DFT results

Y3SbO7 (space group Cmcm, no. 63) by r2SCAN => formation energy -3.25 eV per atom
Cs2Au2SnS4 (space group Fddd) by r2SCAN+rVV10 => shear modulus 9 GPa, Young's modulus 23 GPa